Simulation summary

We ran harmonic transition-state theory on r²SCAN+rVV10//rev-vdW-DF2 on the reaction CHNH* → CNH* + H* on Mo(111) (remark: the same calculation in rev-vdW-DF2 missed its lab check on barriers) and found that its log10(kf/s⁻¹) at 200 °C is 10.7, its log10(kf/s⁻¹) at 300 °C is 11.1, its log10(kf/s⁻¹) at 400 °C is 11.4 and its common logarithm of the rate constant of the back reaction in s⁻¹ per site, at 300 °C and unit coverages is 6.1.
We ran harmonic transition-state theory on rev-vdW-DF2 on decomposition of adsorbed COOH to adsorbed CO and adsorbed OH on the Ru(10-15) surface (remark: this method missed its lab check on barriers) and found that its log10(kf/s⁻¹) at 200 °C is 9.8, its log10(kf/s⁻¹) at 300 °C is 10.5, its log10(kf/s⁻¹) at 400 °C is 10.9 and its common logarithm of the rate constant of the back reaction in s⁻¹ per site, at 300 °C and unit coverages is -0.6.